Simulation summary

We ran DFT-PBEsol on the (3 1 1) surface of GaRh3 in Pm-3m (11.4 Å slab) and found that its work function is 4.88 eV.
We ran hybrid DFT (HSE06) on the (1 1 0) surface of Au2GaZr in Fm-3m (9.3 Å slab) and found that its work function is 4.67 eV.
When the (1 1 0) surface of O4SnV in I41md (9.2 Å slab) is calculated with GAM, the work function is 5.39 eV.
When a sheet of TaCoTe5 in Cmcm (2 layers) is calculated with MS-B86bl, the work function is 4.80 eV.
When a (100)-cut slab of As2LaZn (around 8 Å in thickness, indices relative to the ordered structure's axes, outermost Zn exchanged for Ag) is calculated with DFT (r2SCAN), the work function is 3.62 eV.
When the (1 0 1) surface of Mo2Pd3 in I4/mmm (8.1 Å slab) is calculated with DFT (r2SCAN), the work function is 4.51 eV.
We ran PBEsol+D3(BJ) on the (1 0 0) surface of Se in Cmcm (12.4 Å slab) (remark: doubtful) and found that its work function is 4.73 eV. As measured, Se (gray, P3121) has a work function of 5.9 eV (listed as electronic, not thermal, work function).
When a (001)-cut slab of Ga2NbV2 (thickness ≈ 10 Å, indexed as {110} in the underlying tetragonal cell, Ta substituted for the outermost V) is calculated with hybrid DFT (HSE06) (remark: doubtful: the cells may be in different spin or electronic states, so their differences needn't come from the stated change), the work function is 3.59 eV.
When a two-dimensional structure of NbTe4Zr in C2/m (2 monolayers) is calculated with v2-sregTM, the work function is 4.79 eV.
When the (0 0 1) surface of AuCa6Pt5 in Immm (7.3 Å slab) is calculated with DFT (r2SCAN), the work function is 3.09 eV.
When the (10-10) surface of BaPt2In in P63/mmc (12.0 Å film) is calculated with rMS-RPBEl, the work function is 3.33 eV.
When the (11-20) surface of CGaTi6 in R-3 (3.9 Å slab) is calculated with DFT (r2SCAN), the work function is 3.52 eV.
When the (11-20) surface of Co2Cu3Ni in P3m1 (3.7 Å slab) is calculated with vdW-DF-cx, the work function is 4.37 eV.
We ran hybrid DFT (HSE06) on the (0 0 1) surface of In5Rh2 in C2/m (14.3 Å slab) and found that its work function is 3.93 eV.
When the (1 0 0) surface of AlCu5Ni2Pt2 in C2 (8.4 Å slab) is calculated with DFT (r2SCAN), the work function is 4.97 eV.
When the V_S^0 defect (next to 1 Ni) in a sheet of NiS6Ta2 (27-atom host supercell) is calculated with AM05, the work function is 5.30 eV.